| Formula | Space group | Case | Method | Remark | Result |
|---|---|---|---|---|---|
| NO2SrTa | I4cm, No. 108 | S incorporated on the N sublattice, 1 in 8 | r2SCAN+D3(BJ)-ATM | - | substitution energy 0.39 eV |
| Rb6HgS4 | P63mc | N substituting for S (8-fold site), 1 in 16 | PET-OMat-S (machine-learned potential) | - | substitution energy 4.67 eV |
| NbCo2Ga | Fm-3m | (110) surface, 8.3 Å film | HSE06 | doubtful | work function 4.44 eV |
| H2S2Sr | P-3m1, No. 164 | - | LDA | doubtful | mean electron effective mass 0.35 electron masses |